Simulation summary

crystal  space group  case  method  result
Cu2Al2Se3S  C2  Sb on Se's site  the study of a defect (r2SCAN, against HSE06's band edges)  formation energy of the defect with the Fermi level at mid-gap, under growth conditions that favour it 1.41 eV
CuBC4N4  P-43m, no. 215  Cl_i center  the study of a defect (r2SCAN, against HSE06's band edges)  formation energy of the defect with the Fermi level at mid-gap, under growth conditions that favour it 1.81 eV; interstitial formation energy at mid-gap (elemental reference) 0.61 eV
Bi4SeS5  C2/m  interstitial H  the study of a defect (r2SCAN+rVV10, against HSE06's band edges)  formation energy of the defect with the Fermi level at mid-gap, under growth conditions that favour it 0.10 eV
Zn4Se3S  R3m, no. 160  H_i center  the study of a defect (r2SCAN, against HSE06's band edges)  formation energy of the defect with the Fermi level at mid-gap, under growth conditions that favour it 2.01 eV
AgCuInGaTe4  I-4  interstitial Co  the study of a defect (r2SCAN+rVV10, against HSE06's band edges)  formation energy of the defect with the Fermi level at mid-gap, under growth conditions that favour it 1.93 eV; interstitial formation energy at mid-gap (elemental reference) 1.93 eV
Mg2Ge2As3P  C2, no. 5  Ga_i center  the study of a defect (r2SCAN, against HSE06's band edges)  formation energy of the defect with the Fermi level at mid-gap, under growth conditions that favour it 2.89 eV; interstitial formation energy at mid-gap (elemental reference) 2.03 eV
CdZnS2  P-4m2, no. 115  Li_Zn center  the study of a defect (r2SCAN, against HSE06's band edges)  formation energy of the defect with the Fermi level at mid-gap, under growth conditions that favour it 0.13 eV
beta-Ga2O3  C2/m  Cr on Ga's site  the study of a defect (r2SCAN, against HSE06's band edges)  formation energy of the defect with the Fermi level at mid-gap, under growth conditions that favour it -0.03 eV
TiS2  R-3m, no. 166  H_i center  the study of a defect (r2SCAN+rVV10, against HSE06's band edges)  formation energy of the defect with the Fermi level at mid-gap, under growth conditions that favour it 0.66 eV
Sr3MoO6  R-3, no. 148  Fe_i center  the study of a defect (r2SCAN, against HSE06's band edges)  formation energy of the defect with the Fermi level at mid-gap, under growth conditions that favour it -0.47 eV; interstitial formation energy at mid-gap (elemental reference) -0.47 eV
ScGa7N8  Cm  interstitial Mg  the study of a defect (r2SCAN, against HSE06's band edges)  formation energy of the defect with the Fermi level at mid-gap, under growth conditions that favour it 1.90 eV; interstitial formation energy at mid-gap (elemental reference) 1.24 eV
elpasolite Cs2NaYBr6  -  H_i center  the study of a defect (r2SCAN+rVV10, against HSE06's band edges)  formation energy of the defect with the Fermi level at mid-gap, under growth conditions that favour it 2.51 eV
Ge4SiSe6  Cc, no. 9  Ga_Ge center  the study of a defect (r2SCAN+rVV10, against HSE06's band edges)  formation energy of the defect with the Fermi level at mid-gap, under growth conditions that favour it 0.48 eV
pre-perovskite PbTiO3  I4/m, no. 87  Co_Ti center  the study of a defect (r2SCAN, against HSE06's band edges)  formation energy of the defect with the Fermi level at mid-gap, under growth conditions that favour it 0.68 eV
alumotantite (AlTaO4)  -  Mg_i center  the study of a defect (r2SCAN, against HSE06's band edges, with one trapped carrier's self-interaction removed)  formation energy of the defect with the Fermi level at mid-gap, under growth conditions that favour it -0.59 eV; interstitial formation energy at mid-gap (elemental reference) -2.47 eV
minium (Pb3O4)  -  Mg_i center  the study of a defect (r2SCAN, against HSE06's band edges)  formation energy of the defect with the Fermi level at mid-gap, under growth conditions that favour it 2.62 eV; interstitial formation energy at mid-gap (elemental reference) -2.65 eV
ZnHfN2  P3m1, no. 156  Cl_i center  the study of a defect (r2SCAN, against HSE06's band edges)  formation energy of the defect with the Fermi level at mid-gap, under growth conditions that favour it 5.86 eV; chlorine interstitial defect formation energy relative to the pure element, with the Fermi level at midgap 3.68 eV
Cu2MgSiS4  Pmn21  interstitial H  the study of a defect (r2SCAN+rVV10, against HSE06's band edges)  formation energy of the defect with the Fermi level at mid-gap, under growth conditions that favour it 1.71 eV
Lu2Mo4O15  P21/c  interstitial Au  the study of a defect (r2SCAN, against HSE06's band edges)  formation energy of the defect with the Fermi level at mid-gap, under growth conditions that favour it 1.21 eV; gold interstitial defect formation energy relative to the pure element, with the Fermi level at midgap 1.21 eV
B4C  Cm, no. 8  Mo_B center  the study of a defect (r2SCAN, against HSE06's band edges)  formation energy of the defect with the Fermi level at mid-gap, under growth conditions that favour it 6.21 eV
Hg2Cd3SeS4  I-4m2, no. 119  Sn_S center  the study of a defect (r2SCAN+rVV10, against HSE06's band edges)  formation energy of the defect with the Fermi level at mid-gap, under growth conditions that favour it 2.29 eV; mid-gap defect formation energy minimised over sites and allowed chemical potentials 2.29 eV
BaAgP  P6_3/mmc, no. 194  Pd_Ag center  the study of a defect (r2SCAN+rVV10, against HSE06's band edges)  formation energy of the defect with the Fermi level at mid-gap, under growth conditions that favour it -0.02 eV
Bi7Ta3O18  P1, no. 1  Mg_i center  the study of a defect (r2SCAN, against HSE06's band edges, with one trapped carrier's self-interaction removed)  formation energy of the defect with the Fermi level at mid-gap, under growth conditions that favour it 0.98 eV; interstitial formation energy at mid-gap (elemental reference) -2.80 eV
MgAl2GeN4  I-42m  interstitial Cu  the study of a defect (r2SCAN, against HSE06's band edges)  formation energy of the defect with the Fermi level at mid-gap, under growth conditions that favour it 3.98 eV; copper interstitial defect formation energy relative to the pure element, with the Fermi level at midgap 3.98 eV
Ru2SeS3  P2_1, no. 4  La_Ru center  the study of a defect (r2SCAN, against HSE06's band edges)  formation energy of the defect with the Fermi level at mid-gap, under growth conditions that favour it 4.14 eV; mid-gap defect formation energy minimised over sites and allowed chemical potentials 4.14 eV
In2Si2O7  C2/m, no. 12  Zn_i center  the study of a defect (r2SCAN, against HSE06's band edges, with one trapped carrier's self-interaction removed)  formation energy of the defect with the Fermi level at mid-gap, under growth conditions that favour it 0.45 eV; interstitial formation energy at mid-gap (elemental reference) 0.23 eV
GaAlSbAs  R3m, no. 160  F_i center  the study of a defect (r2SCAN, against HSE06's band edges)  formation energy of the defect with the Fermi level at mid-gap, under growth conditions that favour it 2.11 eV; interstitial formation energy at mid-gap (elemental reference) -2.77 eV
Bi2TeO6  Cmce, no. 64  Cd_Bi center  the study of a defect (r2SCAN, against HSE06's band edges)  formation energy of the defect with the Fermi level at mid-gap, under growth conditions that favour it 1.23 eV
AgCuGa2O4  P-6m2  interstitial Co  the study of a defect (r2SCAN, against HSE06's band edges)  formation energy of the defect with the Fermi level at mid-gap, under growth conditions that favour it 3.91 eV; interstitial formation energy at mid-gap (elemental reference) 2.46 eV
Bi4As2S3  P-3m1, no. 164  O_i center  the study of a defect (r2SCAN+rVV10, against HSE06's band edges)  formation energy of the defect with the Fermi level at mid-gap, under growth conditions that favour it 1.06 eV; interstitial formation energy at mid-gap (elemental reference) -1.30 eV
CuGa3As2Te2  P-4m2  interstitial H  the study of a defect (r2SCAN+rVV10, against HSE06's band edges)  formation energy of the defect with the Fermi level at mid-gap, under growth conditions that favour it 1.99 eV
TiSnO4  Cmmm, no. 65  Ni_Ti center  the study of a defect (r2SCAN, against HSE06's band edges)  formation energy of the defect with the Fermi level at mid-gap, under growth conditions that favour it 1.61 eV